First-principles data

Crystal	Space group	Theory	Calculated energy band gap [eV]
YNi₁₂B₆	#166	GGA-PBE	0.00